crystal & symmetry & case & theory & result \\
\hline
intermetallic Fe$_{3}$Ni$_{2}$ & C2/m, #12 & -1.5% axial strain in the [001] direction & PBEsol & longest Ni bond length in the first coordination shell 2.808 Å; mean transverse normal strain 0.282 % \\
intermetallic Ru$_{4}$CoNiAl$_{6}$ & Cmmm, #65 & under biaxial strain of -1% in the (001) plane & PBEsol & longest Ni bond length in the first coordination shell 3.022 Å; out-of-plane strain normal to (001) 0.947 % \\
NaNiSe$_{2}$ (sodium nickel selenide) & C2/c, #15 & under biaxial strain of +1% in the (001) plane & PBEsol & longest Ni bond length in the first coordination shell 2.321 Å; out-of-plane strain normal to (001) -0.900 % \\
CoPdNiSi6 & Imm2 & +1.6% uniaxial strain along [010] & r2SCAN & longest Ni bond length in the first coordination shell 2.357 Å; mean transverse normal strain -0.633 % \\
MnP-type NiSi & Pnma & +1.2% uniaxial strain along [001] & PBE & longest Ni bond length in the first coordination shell 2.719 Å; mean transverse normal strain -0.403 % \\
NiSbTe4 & P2/m & -0.8% uniaxial strain along [100] & PBE+D3(BJ) & longest Ni bond length in the first coordination shell 2.637 Å \\
W$_{4}$FeNiB$_{4}$ (tungsten iron nickel boride) & C2/m, #12 & under biaxial strain of -1.5% in the (100) plane & PBEsol & longest Ni bond length in the first coordination shell 2.071 Å; out-of-plane strain normal to (100) 1.153 % \\
Ni$_{4}$ZnO$_{5}$ (nickel zinc oxide) & Immm, #71 & - & PBE & longest Ni bond length in the first coordination shell 2.143 Å \\
AsNi$_{2}$P & C2/m, #12 & under biaxial strain of +2.4% in the (100) plane & PBEsol & longest Ni bond length in the first coordination shell 2.725 Å; out-of-plane strain normal to (100) -1.935 % \\
GeNi$_{4}$Si$_{3}$ & Pm, #6 & under biaxial strain of +3% in the (001) plane & PBE & longest Ni bond length in the first coordination shell 2.910 Å; out-of-plane strain normal to (001) -2.926 % \\
Ge$_{3}$Ni$_{4}$Si & Pmn2$_{1}$, #31 & +1% axial strain in the [001] direction & LDA & longest Ni bond length in the first coordination shell 2.799 Å; mean transverse normal strain -0.319 % \\
TiNiGe (titanium nickel germanide) & Pnma, #62 & at p = 9 GPa & PBEsol & longest Ni bond length in the first coordination shell 2.906 Å; relative volume variation -4.502 % \\
PdNiGe2 & P21/c & +3% biaxial strain in the (001) plane & PBE & longest Ni bond length in the first coordination shell 3.021 Å; out-of-plane strain normal to (001) -3.665 % \\
Pt$_{3}$NiSi$_{4}$ (platinum nickel silicide) & Pm, #6 & under biaxial strain of +2% in the (001) plane & PBEsol & longest Ni bond length in the first coordination shell 2.864 Å; out-of-plane strain normal to (001) -1.935 % \\
E-phase NiSiTi & - & under biaxial strain of -1% in the (001) plane & PBE & longest Ni bond length in the first coordination shell 2.893 Å; out-of-plane strain normal to (001) 0.698 % \\
MgNi2P & Pnma & -1% uniaxial strain along [001] & PBEsol & longest Ni bond length in the first coordination shell 2.812 Å; mean transverse normal strain 0.303 % \\
RuPtNi$_{2}$Ge$_{4}$ (ruthenium platinum nickel germanide) & Pm, #6 & under biaxial strain of +2.4% in the (001) plane & PBEsol & longest Ni bond length in the first coordination shell 2.930 Å; out-of-plane strain normal to (001) -2.864 % \\
intermetallic Ni$_{5}$Au$_{2}$ & C2/m, #12 & under biaxial strain of -3% in the (001) plane & PBE & longest Ni bond length in the first coordination shell 2.800 Å; out-of-plane strain normal to (001) 4.205 % \\
Fe2Co3Ni3 & Pmmm & +3% biaxial strain in the (001) plane & PBE & longest Ni bond length in the first coordination shell 2.572 Å; out-of-plane strain normal to (001) -3.398 % \\
PtNiSi$_{2}$ (platinum nickel silicide) & Pmn2$_{1}$, #31 & - & PBEsol & longest Ni bond length in the first coordination shell 2.790 Å \\
Fe3Ni5 & Pmm2 & +1% biaxial strain in the (001) plane & PBE & longest Ni bond length in the first coordination shell 2.566 Å; out-of-plane strain normal to (001) -0.741 % \\
Fe3Pt4Ni5 & Amm2 & +1.5% biaxial strain in the (010) plane & PBEsol & longest Ni bond length in the first coordination shell 2.808 Å; out-of-plane strain normal to (010) -1.215 % \\
intermetallic VPtNi & Imm2, #44 & - & PBE & longest Ni bond length in the first coordination shell 2.752 Å \\
intermetallic Fe$_{2}$Pt$_{2}$PdNi$_{3}$ & Pmm2, #25 & - & PBEsol & longest Ni bond length in the first coordination shell 2.678 Å \\